Computed values

- La3AuSiS7 (P63): DFT (r2SCAN) mean Bader charge (La) 1.95 e, mean Bader charge (Au) 0.00 e, mean Bader charge (Si) 2.70 e, mean Bader charge (S) -1.22 e
- Li2VCl4 (Cmmm): r²SCAN+U electron effective mass 2.80 m_e